Calculated properties

formula; symmetry; system; functional; conduction band minimum below the vacuum level [eV]
WMoS4; C2/m; sheet, 1 layer; DFT (PBE); 4.08